Q: What does TASK give for an N vacancy with added H near the interface of SiO2 on the polar faces of GaN (1.3 Å into the GaN from interface 1, the Ga face, (0001), of GaN against SiO2) (remark: one site in one model; the passivant doesn't stay bonded at the defect; includes a wider rearrangement of the stack; its depth differs with its charge; the same calculation in HSE06 missed its lab check)?
A: The E_t − E_v (+4/+2), GaN is 0.78 eV.

Task: estimate the HSE result for interstitial oxygen close to the interface between Al₂O₃ and GaN(0001) (depth 3.8 Å in a-Al₂O₃ from interface 1 (Ga-face GaN (0001) against Al₂O₃), coordinated by 2 Al and 1 O at q = 0, by 3 Al at q = -2) (remark: one site in one model; this method missed its lab check).
Answer: E_t − E_v (0/-2), GaN 1.02 eV, (0/-2) charge transition level below the CBM of GaN 2.19 eV, defect level (0/-2) above E_V of a-Al₂O₃ 1.85 eV and trap level (0/-2) below E_C of a-Al₂O₃ 3.59 eV